Calculated properties

- Si-Ge bond oxidation in SiGe (modeled as a SiH(SiH3)2-GeH3 cluster) by peracetic acid (PAA) in aqueous solution, microsolvated by 3 additional waters, 1 mol/L etchant, concerted oxidation: LC-ωPBE-D3(BJ)/SMD//B3LYP-D4 (remark: this method missed its lab check; ωB97M-V's barriers for Ge and SiGe are far above those from measured etch rates) Gibbs energy of activation at 25 °C taken as the largest increase from the reactants or any preceding minimum 145.7 kJ/mol, per-bond log10 TST rate (rate in s⁻¹) for 1 M etchant at T = 25 °C -12.7
- H3PO4-facilitated splitting of the Si–N linkage of Si(NH2)2(OH)-NHSiH3 (a molecular model of silicon nitride) by water in aqueous media, associative pathway, 3 additional explicit waters, etchant concentration 1 mol/L: r²SCAN-D4/SMD//B3LYP-D4 (remark: this method missed its lab check; probably overstates the barrier, as another protonated group would leave first; ωB97M-V's Si-N barriers are far below those from measured etch rates) Gibbs energy of activation at 25 °C taken as the largest increase from the reactants or any preceding minimum 42.7 kJ/mol, per-bond log10 TST rate (rate in s⁻¹) for 1 M etchant at T = 25 °C 5.3
- rupture of the silicon–oxygen bond of the low-k organosilicate model compound Si(CH3)2F-OSiH3 by the HF2⁻ anion in an aqueous medium, associative pathway, 3 additional explicit waters, etchant concentration 1 mol/L: ωB97M-V/SMD//B3LYP-D4 (remark: this method missed its lab check) Gibbs energy of activation at 25 °C taken as the largest increase from the reactants or any preceding minimum 59.3 kJ/mol, per-bond log10 TST rate (rate in s⁻¹) for 1 M etchant at T = 25 °C 2.4, dilute-limit log k at 25 °C (k = second-order Eyring rate constant per bond in M⁻¹ s⁻¹) 2.4
- OH⁻ attack on an In(OH)2(H2O)-NHIn(OH)2(H2O) cluster representing InN with In–N bond rupture in aqueous medium, 3 extra explicit H2O, [etchant] = 1 M, hydrolysis pathway: LC-ωPBE-D3(BJ)/SMD//B3LYP-D4 (remark: this method missed its lab check; the metal has fewer neighbors than in many solids, so may react far more easily than its film; the metal may hold too few waters; ωB97M-V's barriers on metals are below measured ones; forms with a further bridge, which can be much lower, were left out) Gibbs energy of activation at 25 °C taken as the largest increase from the reactants or any preceding minimum 56.2 kJ/mol, per-bond log10 TST rate (rate in s⁻¹) for 1 M etchant at T = 25 °C 3.0
- the aqueous cleavage of the Ge-Ge bond of GeH2(OH)-GeH3 (a cluster model of germanium) by F⁻, 3 further explicit waters, etchant at 1 mol/L, an alternative to the lowest path found, associative path: PBE0-D3(BJ)/SMD//B3LYP-D4 (remark: this method missed its lab check; rough, as a constrained structure stands in for a saddle; ωB97M-V's barriers for Ge and SiGe are far above those from measured etch rates) Gibbs energy of activation at 25 °C taken as the largest increase from the reactants or any preceding minimum 123.1 kJ/mol
- rupture of the Si–N linkage of Si(OH)2F–NHSiH3 (a molecular model of silicon nitride) on reaction with the F⁻ ion in water, associative pathway, 3 additional explicit waters, etchant concentration 1 mol/L: DLPNO-CCSD(T)/CBS//B3LYP-D4 plus ωB97M-V/SMD solvation (remark: this method missed its lab check; ωB97M-V's Si-N barriers are far below those from measured etch rates) Gibbs energy of activation at 25 °C taken as the largest increase from the reactants or any preceding minimum 62.0 kJ/mol, per-bond log10 TST rate (rate in s⁻¹) for 1 M etchant at T = 25 °C 1.9
- neutral Si–O bond hydrolysis in Si(OH)3–OSiH3 (SiO2 cluster model) in water, associative pathway in pure water, 6 extra explicit H2O: ωB97M-V/C-PCM//B3LYP-D4 (remark: this method missed its lab check) Gibbs energy of activation at 25 °C taken as the largest increase from the reactants or any preceding minimum 82.5 kJ/mol, lg(k/s⁻¹) per bond from Eyring theory in pure H2O at 25 °C -1.7
- aqueous cleavage of the Si-O bond of Si(CH3)-O at a corner of the cage Si4O6, whose other corners bear H (a cluster model of a low-k organosilicate) by OH⁻, 3 additional explicit water molecules, 1 M etchant, direct pathway without an adduct, not the lowest path found: ωB97M-V/C-PCM//B3LYP-D4 (remark: this method missed its lab check) Gibbs energy of activation at 25 °C taken as the largest increase from the reactants or any preceding minimum 72.5 kJ/mol
- aqueous-phase HF attack cleaving the B–O linkage of a B(OH)2-OSi(OH)3 cluster representing borosilicate glass, plus 3 explicit H2O, etchant conc. 1 M, proceeding associatively on a path other than the lowest found: ωB97M-V/SMD//B3LYP-D4 (remark: this method missed its lab check) Gibbs energy of activation at 25 °C taken as the largest increase from the reactants or any preceding minimum 50.6 kJ/mol
- aqueous cleavage of the Si-H bond of Si(SiH3)(CH3)(OH)-H (a cluster model of silicon with carbon) by OH⁻, associative pathway, 3 additional explicit waters, etchant concentration 1 mol/L: r²SCAN-D4/SMD//B3LYP-D4 (remark: this method missed its lab check) Gibbs energy of activation at 25 °C taken as the largest increase from the reactants or any preceding minimum 53.6 kJ/mol, per-bond log10 TST rate (rate in s⁻¹) for 1 M etchant at T = 25 °C 3.4
- Si-Si oxidation in the SiH2(OH)-SiH2F silicon cluster model by H2O2(aq), 3 more waters included explicitly, 1 mol dm⁻³ etchant, oxidation proceeds stepwise: ωB97M-V/SMD//B3LYP-D4 (remark: this method missed its lab check) Gibbs energy of activation at 25 °C taken as the largest increase from the reactants or any preceding minimum 68.0 kJ/mol, per-bond log10 TST rate (rate in s⁻¹) for 1 M etchant at T = 25 °C 0.9, dilute-limit log k at 25 °C (k = second-order Eyring rate constant per bond in M⁻¹ s⁻¹) 0.9
- aqueous oxidation of the Si-Ge bond of SiH-Ge at a corner of a ten-atom cage cut from silicon and capped with H, as on a (111) face, with Si elsewhere (a cluster model of SiGe) by H2O2, concerted oxidation pathway, an alternative to the lowest one located, 3 additional explicit waters, etchant concentration 1 mol/L: r²SCAN-D4/SMD//B3LYP-D4 (remark: this method missed its lab check; ωB97M-V's barriers for Ge and SiGe are far above those from measured etch rates) Gibbs energy of activation at 25 °C taken as the largest increase from the reactants or any preceding minimum 92.6 kJ/mol
- OH⁻ attack on a Si(GeH3)2(OH)-GeH3 cluster representing SiGe with Si–Ge bond rupture in aqueous medium, associative pathway, 3 additional explicit waters, etchant concentration 1 mol/L: ωB97M-V/C-PCM//B3LYP-D4 (remark: this method missed its lab check; ωB97M-V's barriers for Ge and SiGe are far above those from measured etch rates) Gibbs energy of activation at 25 °C taken as the largest increase from the reactants or any preceding minimum 49.3 kJ/mol, per-bond log10 TST rate (rate in s⁻¹) for 1 M etchant at T = 25 °C 4.2
- the aqueous cleavage of the Si-O bond of Si(OH)3-OB(OH)2 (a cluster model of borosilicate glass) by water, 3 further explicit waters, in pure water, associative path: LC-ωPBE-D3(BJ)/SMD//B3LYP-D4 (remark: this method missed its lab check) Gibbs energy of activation at 25 °C taken as the largest increase from the reactants or any preceding minimum 76.9 kJ/mol, lg(k/s⁻¹) per bond from Eyring theory in pure H2O at 25 °C -0.7
- splitting of Si(CH3)2(OH)–OSi(OH)3 (a cluster mimicking low-k organosilica) at the Si–O bond by HF and H3O⁺ acting together in water, 3 extra explicit H2O, [preassociated etchant] = 1 M, associative alternative to the lowest-energy path found: ωB97M-V/SMD//B3LYP-D4 (remark: this method missed its lab check) Gibbs energy of activation at 25 °C taken as the largest increase from the reactants or any preceding minimum 83.2 kJ/mol
- aqueous Si-C hydrolysis of low-k OSG (cluster model Si(OH)3-CH3), microsolvated by 3 additional waters, in pure water, direct adduct-free channel, not the lowest channel located: ωB97M-V/C-PCM//B3LYP-D4 (remark: this method missed its lab check) Gibbs energy of activation at 25 °C taken as the largest increase from the reactants or any preceding minimum 213.5 kJ/mol